compound  symmetry  case  theory  mean atomic volume [A^3/atom]
InGaAlSb3  P3m1  -  BLYP  34.6
ordered MoSSe₀.₅Te₀.₅  P3m1  -3% equibiaxial strain in (0001)  LDA  18.2
MgSiN₂  P3m1  12 GPa  PBEsol  10.2
zinc-blende CoN  -  -  PET-OMAD-S (machine-learned potential)  9.2